DFT results

1. monoclinic Sr2HfZrN4 (strontium hafnium zirconium nitride) (C2/m, monoclinic), +4.5% strain applied along the [100] axis: PET-OMat-S (machine-learned potential) strain energy Es 25.36 meV atom⁻¹, axial stress under uniaxial loading (tensile positive) 12.28 GPa
2. trigonal Sn2GeTe3 (P-3m1, trigonal), +2% biaxial strain parallel to (11-20): PET-MAD-S 1.6 (machine-learned potential) strain energy Es 5.967 meV atom⁻¹, mean biaxial stress (tension positive) 1.508 GPa
3. orthorhombic WMoO6 (tungsten molybdenum oxide) (Amm2, orthorhombic), +1.5% biaxial strain parallel to (001): vdW-DF-C09 strain energy Es 7.919 meV atom⁻¹, mean biaxial stress (tension positive) 6.941 GPa
4. orthorhombic CrTiZrN3 (chromium titanium zirconium nitride) (Imm2, orthorhombic), +1% biaxial strain parallel to (001): SevenNet-0 (machine-learned potential) strain energy Es 2.324 meV atom⁻¹, mean biaxial stress (tension positive) 3.605 GPa
5. tetragonal PtAl2 intermetallic (I4/mmm, tetragonal), -3% biaxial strain in (001), no Poisson relaxation: EAM (force field) strain energy Es 20.93 meV atom⁻¹, mean biaxial stress (tension positive) -7.331 GPa
6. orthorhombic TiMo2CrB4 (titanium molybdenum chromium boride) (Amm2, orthorhombic), +2% biaxial strain in (100), no Poisson relaxation: PET-OMat-S (machine-learned potential) strain energy Es 14.46 meV atom⁻¹, mean biaxial stress (tension positive) 11.16 GPa
7. orthorhombic PdNiSi2 (palladium nickel silicide) (Pmn21, orthorhombic), -4.5% strain along [010], no Poisson relaxation: SevenNet-0 (machine-learned potential) (remark: doubtful: it relaxed to a cell whose proportions differ from the given one's by over 8%) strain energy Es 19.63 meV atom⁻¹, axial stress under uniaxial loading (tensile positive) -10.74 GPa
8. Li2MnFeO4 (I-4m2), +1% uniaxial strain along [110]: PET-OMat-S (machine-learned potential) strain energy Es 0.648 meV atom⁻¹, axial stress under uniaxial loading (tensile positive) 2.230 GPa
9. rhombohedral ZrSiC2 (R3m, rhombohedral), +1.5% strain applied along the [0001] axis: WC strain energy Es 2.696 meV atom⁻¹, axial stress under uniaxial loading (tensile positive) 4.590 GPa
10. 4H-SiC, -1% biaxial strain parallel to (0001): LDA strain energy Es 4.001 meV atom⁻¹, mean biaxial stress (tension positive) -6.457 GPa
11. monoclinic YSc4AlN6 (yttrium scandium aluminum nitride) (Pm, monoclinic), under +2.4% shear between [001] and [010]: PET-MAD-S 1.6 (machine-learned potential) strain energy Es 2.796 meV atom⁻¹, shear stress 3.305 GPa
12. orthorhombic PbSi3C2Ge2 (Cmm2, orthorhombic), -3% strain along [001], no Poisson relaxation: SevenNet-l3i5 (machine-learned potential) (remark: doubtful: it relaxed to a cell whose proportions differ from the given one's by over 8%) strain energy Es 6.331 meV atom⁻¹, axial stress under uniaxial loading (tensile positive) -4.015 GPa